formula	symmetry	case	theory	magnetic moment [μB per atom]
V2SSe3	P3m1	+1% biaxial strain in the (0001) plane	r2SCAN+rVV10	0.32
NbTiO4	I-4m2	+3% uniaxial strain parallel to [001]	DFT-PBEsol	0.11